At the transition-state theory on r2SCAN+rVV10 level, the reaction [C4H7O2]* + HfCl4 → Cl* + [C4H7O2]HfCl3* at a full inhibitor layer of butanoic acid (bound by nPrCOOH + OH* → C4H7O2* + H2O; 5.0 per nm²) on amorphous HfO2 with 6.7 OH per 100 Å² of surface (cell footprint 1.19 nm², gas pressure set to 10 Pa) (remark: not checked against measurements; a higher saddle may lie on the way; an unconfirmed saddle; in the adsorbed product the ligand only bridges to the surface; one patch of a glass that a learned potential made; the product can fall back, so it assumes a further step that takes 1 s; with estimated vibrations) shows a log10 of the site-normalised net rate (s⁻¹) at 150 °C, parallel reactions not considered of -12.1, a log10 of the site-normalised net rate (s⁻¹) at 250 °C, parallel reactions not considered of -12.4 and a log10 of the site-normalised net rate (s⁻¹) at 350 °C, parallel reactions not considered of -12.5.